DFT results

compound; symmetry; system; functional; result
Ag3BiTe4; C2/m; Sb substituting for Te (next to 4 Ag and 2 Bi), 1 in 12; MACE-MPA-0 (machine-learned potential); energy of substitution 0.5 eV
GeTiTe3; #148; -; DFT-LDA; wavenumber of the lowest-lying optical phonon at the Brillouin zone centre (negative if imaginary) 19.06 1/cm
Fe2B; I4/mcm; (100) surface, 5.0 Å film; SevenNet-0 (machine-learned potential); surface energy per unit area 3.3 J m⁻²
Mg4Pd5Cu; P4/mmm; (101) surface, 12.3 Å film; MACE-MPA-0 (machine-learned potential); surface energy per unit area 1.5 J m⁻²